r²SCAN run on melt-quenched amorphous W0.76Co0.24 (remark: a learned potential made the glass) finished: ρ = 17.11 g/cc, mean coordination number (MCN) = 12.7, mean bond length = 2.789 angstrom, per-atom formation energy = 0.356 eV atom⁻¹
r²SCAN run on glassy In0.67Ga0.14Zn0.11Al0.08Ox (remark: a learned potential made the glass) finished: dielectric constant κ (static) = 15.5